At the r2SCAN+U level, the rubidium indium neptunium bromide RbIn2NpBr6 in R3, no. 146 shows a magnetisation of 0.11 T.
At the r2SCAN level, Ni9Ge2Si in P4/mmm, no. 123 shows a magnetisation of 0.028 T and a spin polarisation at Fermi level of -36 %.
According to r2SCAN, intermetallic TiRhIn in P-62m, no. 189 has a magnetisation of 0.029 T and a spin polarisation at Fermi level of -1 %.
According to r2SCAN+U, KCuAsO4 in I-4, no. 82 has a magnetisation of 0.10 T.
According to r2SCAN, CaNiRuAs2 in I-4m2 has a magnetisation of 0.049 T and a spin polarisation at Fermi level of 35 %.
According to r2SCAN, Co2GeS4 in Fd-3m has a magnetisation of 0.19 T and a spin polarisation at Fermi level of 88 %.
At the r2SCAN level, intermetallic ScTi2In in Ama2, no. 40 shows a magnetisation of 0.55 T and a spin polarisation at Fermi level of 37 %.
At the r2SCAN+U+rVV10 level, the lithium chromium iodide Li5CrI8 in Cmmm, no. 65 shows a magnetisation of 0.086 T.
At the r2SCAN+rVV10 level, intermetallic Ba7SrAu3 in Cm, no. 8 shows a magnetisation of 0.012 T and a spin polarisation at Fermi level of 3 %.
According to r2SCAN, ScAmO3 in Pnma has a magnetisation of 1.09 T.
At the r2SCAN+U level, the hafnium molybdenum oxide Hf2MoO6 in P-1, no. 2 shows a magnetisation of 0.23 T.
According to r2SCAN, Y2CrZnC in P4/mmm has a magnetisation of 0.29 T and a spin polarisation at Fermi level of 3 %.
At the r2SCAN+U level, Na2CrH2F8 in C2/m, no. 12 shows a magnetisation of 0.17 T.
At the r2SCAN level, NaSr2PuO6 in P21/c shows a magnetisation of 0.079 T.
According to r2SCAN, intermetallic TiPd12Au3 in P4/mmm, no. 123 has a magnetisation of 0.038 T and a spin polarisation at Fermi level of -12 %.
At the r2SCAN level, Ce8TaS17 in C2/m shows a magnetisation of 0.058 T and a spin polarisation at Fermi level of 100 %.